* hexagonal La2O3 [P-3m1], Mn on La's site, charge -1, spin 5/2, about C3v symmetry, nucleus: La with 7 O at 2.33 to 2.79 Å, 3.42 Å from the atom with the most spin, mean of 3 alike: DD-PBE0 on HSE06 geometries (remark: hardly checked against measurements for such a metal; the isotropic part lacks core polarization) A_iso(¹³⁹La) 1.44 MHz, b(¹³⁹La) (A∥ = a_iso + 2b) 0.24 MHz
* TiSi₂ (titanium disilicide) [Fddd, no. 70], random substitution of titanium by tantalum, c = 2.9/100 per lattice site, or 9% relative to Ti sites only: DFT-PBEsol r.m.s. atomic displacement √⟨u²⟩ relative to the lattice sites 0.02 Å, max. principal strain vs. ideal crystal of equal volume, any cell, ±2 % points 0.1 %
* amorphous ternary oxide containing gallium and zinc in a mole ratio of 2 to 1, Ga atom (bonded to 4 O; 3.24 Å from the defect) at interstitial H (charge +1; as a hydroxyl; nearest metals Zn at 2.3 Å, Ga at 2.4 Å, Zn at 2.5 Å, Ga at 2.7 Å and Ga at 3.2 Å): DFT-r2SCAN (remark: such values missed their lab check; a learned potential made the glass; includes a lasting rearrangement of the glass) C_Q(⁷¹Ga) -15.9 MHz, quadrupole asymmetry parameter η 0.21
* Ru (ruthenium metal) [P6₃/mmc, no. 194], random substitution of ruthenium by tin, 12.0 defects per 100 lattice sites, static lattice, directionally averaged: LDA + Kubo-Greenwood on PBEsol geometries ρ0 84.6 uOhm cm, residual resistivity per unit defect concentration 7.1 μΩ cm per % of sites
* amorphous In-Ga-Zn oxide (In:Ga:Zn = 1:2:1), O atom (neighbours Ga at 1.88 Å (which has 4 O), Ga at 1.99 Å (4 O), Zn at 2.11 Å (4 O), Ga at 2.12 Å (4 O); 3.59 Å from the defect) at interstitial H (charge -1; as H on metal; nearest metals Ga at 1.6 Å, In at 2.1 Å, Zn at 2.9 Å, Zn at 3.4 Å and Zn at 3.4 Å): DFT-r2SCAN (remark: not checked against measurements; a learned potential made the glass; usually not the lowest form at this charge; includes a lasting rearrangement of the glass; without the cell's charged background, about 0.2 eV higher per unit of positive charge; with the core hole its sign may differ) initial-state oxygen 1s core-electron binding energy minus its mean value in the film without defects 0.71 eV, initial-state chemical shift of the O 1s XPS binding energy from the same atom's defect-free value 0.45 eV
* ordered Hf₀.₅Zr₀.₅O₂ [Pc, no. 7], W–vacancy defect pair (W(Hf)–V(Hf)), polar orthorhombic phase, Hf and Zr in alternate (001) planes, charge -3, spin 1/2, about C1 symmetry, nucleus: Zr with 7 O at 1.94 to 2.46 Å, 3.87 Å from the atom with the most spin: DFT-HSE06 (remark: not checked against measurements) CQ(⁹¹Zr) -27.1 MHz, η 0.45
* α-cristobalite SiO₂(101) surface with 4.9 single silanol groups per nm², C atom (in C4H12NO3Si; bonded to 3 H and N; one of 2 alike) of the adsorbed product of the step O-SiMe2(NMe2)* + O3 → O-SiMe(NMe2)(CH2-OOOH)* (earlier: SiMe2(NMe2)2 binds at O-H and loses NMe2 as HNMe2), coverage = 0.61/nm2: PBEsol ΔSCF on r2SCAN+rVV10 geometries (remark: not checked against measurements; the product may have lower forms) C 1s core-electron binding energy shift (ΔCEBE) from C with 3 H and one N as bonded neighbors in an isolated Me2Si(NMe2)2 molecule 0.12 eV
* otherwise clean c(4×4)α-reconstructed GaAs(001), reaction AsH2C(CH3)3(g) + CH3* → AsHC(CH3)3* + CH4(g) (exchange with a surface group; the molecule's H atom bonds to the surface group's C atom, and the rest of the molecule stays on the surface) at a surface Ga atom, adjacent As capped with H, central dimer of the block, 1.28 nm² supercell: r2SCAN+rVV10 ZPE(TS) − ZPE(adsorbed state) -0.08 eV, ZPE correction to the apparent activation barrier, measured from the separated reactants -0.07 eV, zero-point vibrational energy (ZPVE) correction to the adsorption energy of the reactant before it reacts 0.01 eV, ZPE correction to the reaction energy, separated reactants → separated products 0.02 eV
* CF₃C(O)CCOH(ads) on Rh(100): rev-vdW-DF2 (remark: this method missed its lab check) Ead (negative = bound) -4.53 eV, E_f (vs. H₂O(g), CH₄(g), HF(g), H₂(g)) 5.69 eV
* thermal ALD of NiAl on Al-terminated NiAl(100) from Ni(EtCp)2, then AlCl3, then H2, doses: 10 Pa for 2 s then 100 Pa for 10 s then 100 Pa for 10 s, with 5 s purges: a mean-field microkinetic model on rev-vdW-DF2 (worse than guessing on published processes) (remark: this model missed its lab check; the model has no sink for the precursor's carbon, so any that stays limits growth; no growth of NiAl, with solid C favoured; that may be false, as this functional puts deposition too far uphill; not yet steady) net areal density of Al atoms added per cycle at 300 °C 0.080 atoms/nm², net areal density of Ni atoms added per cycle at 300 °C 0.079 atoms/nm²
* Pd in place of one Si atom in the top plane of the Si-terminated IrSi(011) surface, axes b < a < c: BEEF-vdW on rescaled rev-vdW-DF2 geometries (remark: the same calculation in rev-vdW-DF2 missed its lab check on pure metals; reference state: a whole plane shifted sideways, so it may depend on the slab's size) energy of the impurity at this site relative to the same kind of site 4.5 Å deep (negative means more stable here) -1.47 eV
* Mo (molybdenum) [Im3̄m, no. 229], periodically ordered alloy containing 1 Au_Mo per 16 Mo lattice sites, charge-neutral Mo₁₅Au cell with Pm-3m symmetry, uniaxial tensile loading along [100], all other stress components relaxed to zero: DFT-r2SCAN transverse strain along [010] at 1% tensile strain -0.3 %, transverse strain along [010] at 2.5% tensile strain -0.8 %, transverse strain along [010] at 5% tensile strain -1.5 %, transverse strain along [010] at 7.5% tensile strain -2.2 %, transverse strain along [010] at 10% tensile strain -3.0 %, transverse strain along [010] at 11.2% tensile strain -3.4 %